Simulation summary

With r²SCAN+U, we obtain for CuNi4O8 [#166] a ΔEf of -0.8 eV atom⁻¹.